First-principles data

Q: What does DFT (PBE) give for alpha-gallium(III) arsenate (space group P3121)?
A: The net moment is 0.0 μB/atom.

Q: What does r2SCAN+rVV10 give for MoBrF2 (space group Immm)?
A: The net moment is 0.8 μB/atom.

Task: estimate the HSEsol result for CaLu2Se4 (space group C2/m).
Answer: net moment 0.0 μB/atom

Q: What does r2SCAN meta-GGA give for Na2Ti2As2O (space group I4/mmm)?
A: The net moment is 0.0 μB/atom.

Q: What does r2SCANh give for Ba2HfSnO6 (space group Fm-3m)?
A: The net moment is 0.0 μB/atom.

Q: What does r2SCAN meta-GGA give for Li2CuHfO4 (space group Imm2)?
A: The net moment is 0.0 μB/atom.

Task: estimate the r2SCAN+U result for HgNiO2 (space group R-3m).
Answer: net moment 0.0 μB/atom

Task: estimate the r2SCAN+rVV10 result for AlWReO8 (space group P3m1).
Answer: net moment 0.0 μB/atom